Computed values

hexagonal Zr3V2HgPb3 [P63/mcm] by DFT (PBE) → unit-cell parameter a 8.707 Å, c 5.847 Å